| crystal | case | method | remark | energy of the crystal that it was cut from relative to the bulk monoclinic (P21/c) phase [meV per cation] |
|---|---|---|---|---|
| a free-standing (111) film of 2 cation layers cut from polar orthorhombic (Pca21) ZrO2 | polar axis c, with 4 × (O replaced by 2 F) on each face per 46 Å² cell, faces named by its polarization as cut | r²SCAN+rVV10 | not checked against measurements | 34.8 |